First-principles data

[HSE06 on r2SCAN geometries] amorphous InGaZnO4 (a-InGaZnO4), Zn atom (bonded to 4 O; 3.43 Å from the defect) at interstitial H (charge -1; as a hydroxyl; nearest metals Zn at 2.6 Å, Zn at 2.7 Å, In at 2.7 Å, In at 2.9 Å and Zn at 3.4 Å) (remark: such values missed their lab check; a learned potential made the glass; it may ionize in a larger cell; metals trap two of the electrons, and in HSE06 such forms are almost never as stable as charge +1): ⁶⁷Zn quadrupolar coupling constant C_Q = -23.0 MHz
[r2SCAN on r2SCAN+rVV10 geometries] vacuum-separated HfO2 (001) slab containing 4 cation planes and constructed from the tetragonal structure (space group P42/nmc), orientation given for a 3.6 × 3.6 × 5.2 Å bulk cell, uncapped film at its equilibrium in-plane lattice constants, areas referred to the as-cut film (remark: not checked against measurements): E(parent bulk) − E(monoclinic P21/c bulk) = 147.5 meV per cation